Simulation summary

## InMoO3 (space group P-1)
r2SCAN+U results
remark: without scattering by spins
lattice thermal conductivity along the a axis at 300 K from the Boltzmann transport equation with r2SCAN+U: 4.44 W/m-K
b-axis κL at 300 K from the phonon BTE with r2SCAN+U: 3.55 W/m-K
lattice thermal conductivity along the c axis at 300 K (BTE, r2SCAN+U): 4.13 W/m-K
lattice thermal conductivity along the most conductive direction at 300 K (BTE, r2SCAN+U): 5.84 W/m-K
average lattice thermal conductivity of the isotopically pure crystal at 300 K (BTE, r2SCAN+U): 4.43 W/m-K

## SrIr2In2(112) surface (space group I4/mmm)
r2SCAN+rVV10 results
surface energy: 1.32 J m⁻²

## LiLaSe2 (space group R-3m)
DFT (r2SCAN) results
mass density: 4.83 g/cm³
decomposition energy ΔEd (compound minus competing phases): 32 meV per atom
crystal binding energy relative to isolated atoms: 4.61 eV per atom

## Hf2ZrPb (space group Cmcm)
DFT (r2SCAN) results
rigidity modulus: 50 GPa
elastic modulus: 129 GPa

## NbIr2(116) surface (space group I41/amd)
DFT (r2SCAN) results
WF: 5.00 eV

## Hf2ZrN4 (space group Pnma)
hybrid DFT (HSE06) results
calculated Eg (direct): 0.60 eV
bandgap calculated with spin–orbit coupling (SOC): 0.60 eV

## Sr2AgAl3 (space group Cm)
phonons alone in r2SCAN, at 300 K results
r2SCAN electron mean free path at 300 K, including any spin-orbit correction: 5.1 nm
resistivity due to electron-phonon scattering at 300 K: 48.78 μΩ·cm

## La4Pt2I3 (space group P-3m1)
HSE06+D3 results
magnetic moment: 0.00 μ_B/atom